Calculated properties

* tetragonal Ge2Th3 (P4/mbm): r2SCAN interband ε2 (3 eV) 14, interband ε2 (5 eV) 8.6
* trigonal AsFeO4 (P3121): r2SCAN+U electrons per atom (filled shells, Fe 3d) 5.7, band centre from the valence band top (filled shells, Fe 3d) -5.03 eV, electrons per atom (filled shells, As 4s) 0.5, band centre from the valence band top (filled shells, As 4s) -8.64 eV, electrons per atom (filled shells, As 4p) 1.1, band centre from the valence band top (filled shells, As 4p) -4.58 eV